formula, symmetry, system, theory, result
CaZr2Ir2, I4/mmm, biaxially strained by -3% in the (001) plane, GGA-PBEsol, "density of states within about 0.2 eV of the Fermi level 0.637 states/eV per atom; energy relative to the unstrained cell 20.57 meV/atom; mean in-plane stress, positive in tension -5.300 GPa"
ZnAg, P-3m1, -, optPBE-vdW, density of states within about 0.2 eV of the Fermi level 0.302 states/eV per atom; mean Fermi velocity 9.937 10⁵ m/s
Sn2SiGe3, P3m1, -, r2SCAN+rVV10, density of states within about 0.2 eV of the Fermi level 0.032 states/eV per atom
NbAl5, Amm2, -, HSE, density of states within about 0.2 eV of the Fermi level 0.317 states/eV per atom
LaCoAl, C2/m, -, MS-PBEl, density of states within about 0.2 eV of the Fermi level 0.623 states/eV per atom
AuSnSb, P3m1, at a pressure of 3 GPa, r2SCAN+SOC, density of states within about 0.2 eV of the Fermi level 0.405 states/eV per atom; mean Fermi velocity 11.38 10⁵ m/s
V3Cu2, I4/mmm, at a pressure of 4 GPa, HISS, density of states within about 0.2 eV of the Fermi level 0.474 states/eV per atom
Zr4AlGe, I422, -, r²SCAN, density of states within about 0.2 eV of the Fermi level 0.689 states/eV per atom